Calculated properties

| crystal | symmetry | functional | result |
|---|---|---|---|
| CrMnS4 | P2/m | r²SCAN+rVV10 | CIELAB lightness L* 66; colour parameter a* 0.00; color parameter b* -3; CIELAB chroma C* 3 |
| Zr7Ba2O16 | R-3 | r²SCAN | electron band mass 2.60 mₑ |
| AlGa2Pt2 | P-3m1 | r²SCAN | imaginary dielectric function ε_2 (interband only) at 0.5 eV 20; imaginary dielectric function ε_2 (interband only) at 0.75 eV 14; imaginary dielectric function ε_2 (interband only) at 1 eV 8.7; imaginary dielectric function ε_2 (interband only) at 1.25 eV 13; imaginary dielectric function ε_2 (interband only) at 1.5 eV 11; imaginary dielectric function ε_2 (interband only) at 2 eV 14 |
| Sc2Ti2O5Se2 | I4/mmm | r²SCAN | average partial charge on scandium by Bader partitioning 1.95 e; average partial charge on titanium by Bader partitioning 2.32 e; average partial charge on oxygen by Bader partitioning -1.25 e; average partial charge on selenium by Bader partitioning -1.14 e |